First-principles data

formula; case; theory; remark; defect level (-2/-3) above E_V of 4H-SiC [eV]
a Si vacancy near the interface of SiO2 on the polar faces of 4H-SiC; 0.7 Å into the 4H-SiC from interface 1, the Si face, (0001), of 4H-SiC against SiO2, at a site bonded to 3 C + 1 O; DFT-r2SCAN; "one site in one model; not converged with the cell's size; the same calculation in HSE06 missed its lab check"; 2.46